Within HSE, BaSi₇P₁₀ (P1, #1) is found to have a calculated bandgap of 1.38 eV. Within PBEsol+DMFT, RuPtNiAl (F-43m) is found to have a largest lasting magnetic moment of any d shell in the paramagnetic regime of 0.400 Bohr magnetons, a maximum equal-time d-shell moment of 1.534 Bohr magnetons and a m*/m_band of 1.379. Nb₃Au₂ (I4/mmm, #139) was studied in SCAN, where its DOS within ~0.2 eV of EF equals 0.654 states/eV per atom. Au2Ni2In2BiSb (Pm) was studied in r²SCAN, where its ΔEf equals -0.13 eV per atom. VFe₂Ni₃ (P4/mmm, #123) was studied in GGA-PBEsol, where its DOS within ~0.2 eV of EF equals 0.765 states/eV per atom, its spin polarization ratio near the Fermi energy equals -6.75 % and its maximum local spin moment equals 2.460 Bohr magnetons. Ge₆SSeTe₄ (P3̄m1, #164) was studied in revTPSS, where its volume equals 24.3 Å³/atom. WCo3 (R-3m) was studied in r²SCAN, where its theoretical density equals 13.18 g/cm^3, its nearest-neighbor distance averaged over all atoms equals 2.480 Å, its length of lattice vector a equals 5.052 Å, its lattice parameter c equals 18.50 Å and its avg. NN distance at the W site (12 neighbors) equals 2.532 Å. PbSnSb₂O₈ (C2/m, #12) was studied in GGA-PBEsol, where its electron band mass equals 0.83 m₀.